DFT results

| Formula | Space group | Theory | Result |
|---|---|---|---|
| HfAl₂Si | Cmcm | r²SCAN | ρλ figure of merit along the worst transport axis 30.6 ×10⁻¹⁶ Ω m² |
| La₂Cu₃Zn | Fmmm | r²SCAN | ρλ figure of merit along the worst transport axis 16.8 ×10⁻¹⁶ Ω m² |
| YCoC | P4/mmm | r²SCAN | ρλ figure of merit along the worst transport axis 54.2 ×10⁻¹⁶ Ω m² |
| Ag₅Au₂Zn₄ | C2/m | r²SCAN | ρλ figure of merit along the worst transport axis 12.8 ×10⁻¹⁶ Ω m² |
| Y₆Mg₅Al | Cmmm | r²SCAN | ρλ figure of merit along the worst transport axis 21.3 ×10⁻¹⁶ Ω m² |
| Ti6InGa | P-6m2 | r²SCAN | ρλ figure of merit along the worst transport axis 40.5 ×10⁻¹⁶ Ω m²; degree of transport spin polarisation 6 % |
| Y₅Zn₂Sn | I4/mcm | r²SCAN | ρλ figure of merit along the worst transport axis 63.9 ×10⁻¹⁶ Ω m² |
| Hf3Ti3CoAs2 | P-62m | r²SCAN | ρλ figure of merit along the worst transport axis 39.7 ×10⁻¹⁶ Ω m² |
| La₆CoIrIn₂ | I4/mmm | r²SCAN | ρλ figure of merit along the worst transport axis 24.2 ×10⁻¹⁶ Ω m² |
| ZrMnSi₂ | Immm | r²SCAN | ρλ figure of merit along the worst transport axis 43.5 ×10⁻¹⁶ Ω m² |
| V₄AuGaC₂ | P6̄m2 | r²SCAN | ρλ figure of merit along the worst transport axis 37.9 ×10⁻¹⁶ Ω m² |
| AgSn₅ | Cmmm | r²SCAN | ρλ figure of merit along the worst transport axis 17.2 ×10⁻¹⁶ Ω m² |
| TaNb6Pt | Amm2 | r²SCAN | ρλ figure of merit along the worst transport axis 13.4 ×10⁻¹⁶ Ω m² |
| La₂AlGe₆ | C2/m | r²SCAN | ρλ figure of merit along the worst transport axis 68.1 ×10⁻¹⁶ Ω m² |
| SrTa2Nb2O6 | P4/mmm | r²SCAN | ρλ figure of merit along the worst transport axis 26.3 ×10⁻¹⁶ Ω m² |
| Ti6VGa5 | P2/m | r²SCAN | ρλ figure of merit along the worst transport axis 70.3 ×10⁻¹⁶ Ω m² |
| VAsTe₄ | C2/m | r2SCAN+rVV10 | ρλ figure of merit along the worst transport axis 129 ×10⁻¹⁶ Ω m²; degree of transport spin polarisation -50 % |
| La₂Rh₂Ir₃B₄ | Fmmm | r²SCAN | ρλ figure of merit along the worst transport axis 46.4 ×10⁻¹⁶ Ω m² |
| ScHfIr6 | P4/mmm | r²SCAN | ρλ figure of merit along the worst transport axis 7.69 ×10⁻¹⁶ Ω m² |
| klockmannite copper(II) selenide | - | r²SCAN | ρλ figure of merit along the worst transport axis 111 ×10⁻¹⁶ Ω m² |
| Sc₃MgO | Cm | r²SCAN | ρλ figure of merit along the worst transport axis 53.8 ×10⁻¹⁶ Ω m²; degree of transport spin polarisation 19 % |
| La2Zn4In3Ga | P-4m2 | r²SCAN | ρλ figure of merit along the worst transport axis 22.9 ×10⁻¹⁶ Ω m² |
| La₃Au₄In₇ | C2/m | r²SCAN | ρλ figure of merit along the worst transport axis 44.5 ×10⁻¹⁶ Ω m² |
| FeCu6Zn5 | Cmmm | r²SCAN | ρλ figure of merit along the worst transport axis 11.8 ×10⁻¹⁶ Ω m²; degree of transport spin polarisation 62 % |
| WPd₄Cu | Pmmm | r²SCAN | ρλ figure of merit along the worst transport axis 16.4 ×10⁻¹⁶ Ω m² |
| VRu₂Ir | Amm2 | r²SCAN | ρλ figure of merit along the worst transport axis 11.9 ×10⁻¹⁶ Ω m²; degree of transport spin polarisation 19 % |
| FePd₅Pt₆ | Immm | r²SCAN | ρλ figure of merit along the worst transport axis 10.1 ×10⁻¹⁶ Ω m²; degree of transport spin polarisation 36 % |
| Y₃Ni₈Ga | R3m | r²SCAN | ρλ figure of merit along the worst transport axis 19.7 ×10⁻¹⁶ Ω m² |
| TaRuCu2 | I4/mmm | r²SCAN | ρλ figure of merit along the worst transport axis 25.3 ×10⁻¹⁶ Ω m² |
| Y3RhIn5 | P-62m | r²SCAN | ρλ figure of merit along the worst transport axis 30.3 ×10⁻¹⁶ Ω m² |
| Ti₃Zn₂Al₂ | Immm | r²SCAN | ρλ figure of merit along the worst transport axis 30.7 ×10⁻¹⁶ Ω m² |
| V₅RhPt₄ | P4/mmm | r²SCAN | ρλ figure of merit along the worst transport axis 15.0 ×10⁻¹⁶ Ω m² |